DFT results

CO2 adsorbed on Ir(111) precovered with 5.8 CO per nm², 1.03 nm² cell; rev-vdW-DF2; net QTAIM charge on the adsorbate -0.01 e; ΔWF on adsorption -0.01 eV; highest unscaled harmonic adsorbate frequency ω_max 2345 1/cm
amorphous InGaZnO4, O atom (neighbours Ga at 1.97 Å (which has 4 O), Zn at 2.04 Å (4 O), Zn at 2.09 Å (4 O), In at 2.17 Å (4 O); 3.3 Å from the defect) at an O vacancy holding one H (charge 0; as H on metal; the missing O was bonded to 2 In, 1 Ga and 1 Zn; nearest metals Ga at 2.1 Å, In at 2.2 Å, Zn at 2.3 Å, In at 2.3 Å and Zn at 3.3 Å); LAK on r2SCAN geometries (remark: a learned potential made the glass; the structure isn't a minimum in HSE06; it may ionize in a larger cell; this form is never the stable one in HSE06); local s spin magnetization inside the PAW sphere 0.006 electrons; p component of the local spin magnetization in the PAW sphere 0.048 electrons
hexagonal InP (space group P6_3mc), I2 stacking fault on (0001); r2SCAN with an RPA correction; planar fault energy -19.7 mJ/m²
MeCp adsorbed on Al/Sc-terminated Al3Sc(111); RPBE//rev-vdW-DF2 (remark: the same calculation in rev-vdW-DF2 missed its lab check); formation energy with CH4(g) and H2(g) as reference states 6.64 eV
Si(111), with one H on each top Si atom, after replacing 5.2 H per nm² by Br, 1.15 nm² cell; r2SCAN+rVV10; mean Bader charge per added bromine atom bonded to 1 Si -0.67 e; mean Br-Si bond length for added Br bonded to 1 Si 2.237 Å
the aqueous cleavage of the Si-N bond of Si(NH2)3-NHBH2 (a cluster model of SiBN) by acid hydrolysis with H3O⁺, 3 further explicit waters, etchant at 1 mol/L, associative path; DLPNO-CCSD(T)/CBS//B3LYP-D4 plus ωB97M-V/SMD solvation (remark: this method missed its lab check); ΔG(separated reactants → adduct IM3) at 25 °C -104.7 kJ/mol; Gibbs energy of the fourth transition state relative to the separated reactants (Si-N breaks and 3 H transfers, 25 °C) 24.8 kJ/mol; product-complex free energy at 25 °C, referenced to the free reactants -123.8 kJ/mol
Al(CH3)Cl/Al3Ti(110) (Al-terminated); rev-vdW-DF2; net QTAIM charge on the adsorbate -0.55 e; change in work function due to adsorption of one adsorbate per 1.4 nm² 0.12 eV; highest unscaled harmonic adsorbate frequency ω_max 3005 1/cm
loss of one H atom from adsorbed CH3CH(CH3)CH3 to the Al/Ir-terminated IrAl(110) surface, leaving CH3CH(CH2)CH3* and H*; optB88-vdW//rev-vdW-DF2 (remark: the same calculation in rev-vdW-DF2 missed its lab check); activation energy (Ea) relative to the adsorbed reactant state 0.85 eV; transition-state energy referenced to the vapor-phase reactant 0.30 eV
H interstitial in amorphous In-Ga-Zn-O (In:Ga:Zn = 1:3:6), mean over 4 sites with 1 In + 1 Zn around the site, Fermi level at the conduction band minimum, against ½H2; HSE (remark: a learned potential made the glass; not checked against measurements); energy of formation at charge -1, taking only the hydride form for charge -1 0.56 eV
F interstitial in amorphous In-Ga-Zn-O (In:Ga:Zn = 2:1:1), fluoride site at q = -1, bond lengths F–Ga 2.05 Å and F–In 2.41 Å, EF at the CBM, referenced to ½F2; HSE (remark: a learned potential made the glass; not checked against measurements; one site in one model); E_form, charge state -1 -2.51 eV
wurtzite AlN doped with 50% Sc on the cation sites, 0 GPa, Al24Sc24N48 quasirandom supercell, single configuration; r²SCAN; static dielectric constant perpendicular to c at fixed strain 10.25; static k value along c at fixed strain 17.02
vacancy-compensated Ca-doped Pca2₁ ZrO2, Ca on 3.12% of cation sites and vacancies on 1.56% of O sites, biaxially strained (-2%) (001) film, single Zr31CaO63 SQS, coherent polarization reversal by exchange of the polar and nonpolar spacer layers; r2SCAN+rVV10 (remark: this method missed its lab check; real films switch at far lower fields); theoretical intrinsic coercivity from the steepest slope of the polarization-reversal path, forward 8.7 MV/cm; backward-switching intrinsic Ec, from the steepest gradient of the energy–polarization path 7.2 MV/cm
hydroxylated (101) surface of α-cristobalite SiO2 with 4.9 single silanol groups nm⁻², etch step (*O)2(*S)SiF + H(g) → (*O)(*S)SiF• + *OH (H• breaking the Si-O back bond, from the O side; S in place of one of the site's O neighbours), 1.63 nm^2 surface supercell; r2SCAN+rVV10 (remark: not checked against measurements); initial-state adsorption energy E_ads (negative values indicate binding) -0.09 eV; energy of the product relative to the separated reactants 0.72 eV; reaction energy relative to the separated reactants, at the most favorable site found 0.56 eV
the aqueous half-reaction [Mo(OH)3(H2O)3]⁺ + H⁺ + e⁻ ⇌ [Mo(OH)2(H2O)4]⁺; PBE0-D3(BJ)/SMD//B3LYP-D4 with 12 explicit outer waters (remark: the method's mean absolute error on like measurements is 0.19 V); standard redox potential (vs. SHE) 0.06 V
surface-hydroxylated (0001) α-Al2O3 (areal density of bridging OH = 15.3 nm⁻²), Cl atom (in CH3AlCl; bonded to Al; accepting an H bond from O) of the adsorbed product of the step O-H* + AlMe2Cl → O-AlMeCl* + CH4, 0.73 nm⁻² coverage; HSE06 ΔSCF on r2SCAN+rVV10 geometries (remark: not checked against measurements; the product may have lower forms); core-level Cl 2p3/2 binding-energy shift (relative to Cl bonded to Al in gaseous AlMe2Cl) -3.36 eV
bare NiSi(010), in the setting Pnma, whose b is the shortest axis, O atom (bonded to 2 Si of the surface) of reacted O3 (split into O (on Si) and 2 × O (on Ni and Si)), coverage 0.89 per nm²; r2SCAN on r2SCAN+rVV10 geometries (remark: the thin slab distorts; the surface is metastable, as it has a lower form; other products may be lower); ground-state partial charge on O from Bader analysis -1.59 e; q_Bader(O) with the core hole (hole charge included) -0.98 e; extra electrons in the adsorbate's Bader volumes with the core hole relative to the ground state (overestimate of charge transfer) 0.41